Computed values

LAK on r²SCAN geometries gives an O atom (bonded to 1 Ga and 2 Zn; to 1 In, 1 Ga and 2 Zn without the defect; 2.25 Å from the defect) at interstitial H (charge -1; as a hydroxyl; nearest metals Zn at 2.4 Å, Ga at 2.6 Å, In at 2.6 Å, In at 2.9 Å and Zn at 3.2 Å) in non-crystalline InGaZnO4 (remark: such values missed their lab check; a learned potential made the glass; it may ionize in a larger cell; metals trap two of the electrons, and in HSE06 such forms are almost never as stable as charge +1; includes a lasting rearrangement of the glass) a quadrupole coupling C_Q of ¹⁷O of 3.34 MHz.